formula & space group & method & result \\
\hline
Fe₉Ga₇O₂₄ & P1 & r2SCAN+U & elastic constant C45 0.0 GPa; elastic constant C46 -1.7 GPa; elastic constant C56 -1.0 GPa \\
FeGe₂O₄ & P4₁22 & r2SCAN+U & m_e* (DOS) 0.50 m_e; effective DOS N_c (T = 300 K) 8.8e+18 per cm³; separation between the lowest conduction band and the next one of the same spin 0.59 eV; energy of the opposite-spin conduction band minimum above the CBM 0.22 eV; hole mass 1.5 m_e; m_dh* 1.8 m_e \\
Rb₂Ba₃I₈ & C2/m & r2SCAN+rVV10 & formation energy from the elements -1.89 eV per atom \\
Mn₂ZnGe & P4/mmm & r2SCAN & logarithmic derivative of the magnetic moment with respect to volume 0.74; bulk modulus −V(∂P/∂V) 95.6 GPa \\
La₃Ge₂Si₂ & C2/m & r2SCAN & perceptual lightness L* 75; CIE 1976 a* coordinate 2; CIELAB yellow-blue coordinate b* 2; CIELAB chroma C* 3 \\
KSrInAs₂ & C2/m & r2SCAN+rVV10 & CBM effective mass 0.14 m_e \\
Fe₂Rh₃Zn & P4/mmm & r2SCAN & elastic constant C11 315 GPa; elastic constant C12 164 GPa; elastic constant C13 155 GPa; elastic constant C33 312 GPa; elastic constant C44 119 GPa; elastic constant C66 127 GPa \\
AuClF₂ & Pnna & r2SCAN+rVV10 shifted to the HSE06 gap & refractive index extrapolated to infinite wavelength 2.02; ion-clamped dielectric constant 4.08; refractive index at 589 nm 2.10; double refraction at long wavelengths 0.291; double refraction for 589 nm light 0.335; Abbe number V_d 16 \\